Calculated properties

compound  symmetry  functional  reflectance difference between polarizations at 1550 nm [points]
Ba3LaZr2Ti2N8  Cm  r²SCAN+rVV10  62
BaLaZrTiN4  P4mm  r²SCAN+rVV10  7
Ba2N (dibarium nitride)  I4/mcm  r²SCAN+rVV10  8
Ca2YS3  P-3m1  r²SCAN+rVV10  55
Mg2LuS3  P-3m1  r²SCAN+rVV10  81